DFT results

the lanthanum iron telluride La$_2$FeTe$_4$ (#227) was studied in r2SCAN+rVV10, where its energy of formation equals -1.2 eV per atom.
KCuTe (P63/mmc) was studied in r2SCAN+rVV10, where its energy of formation equals -0.7 eV per atom.
Within r2SCAN+rVV10, CoSiTe$_4$ (#123) is found to have an energy of formation of 0.1 eV per atom.
Within r²SCAN, the Mn-Cu-Sn compound Mn$_4$Cu$_3$Sn (#166) is found to have an energy of formation of 0.1 eV per atom.
Within r2SCAN+rVV10, Cu2SnO5 (Cmcm) is found to have an energy of formation of -1.0 eV per atom.
Within r²SCAN, the europium yttrium selenide Eu$_2$Y$_2$Se$_5$ (#12) is found to have an energy of formation of -2.3 eV per atom.
the niobium silicide Nb$_6$Si (#59) (nonmagnetic calculation) was studied in r²SCAN, where its energy of formation equals 0.0 eV per atom.
Within r²SCAN, the tantalum niobium osmium carbide TaNbOs$_6$C$_2$ (#123) is found to have an energy of formation of 0.2 eV per atom.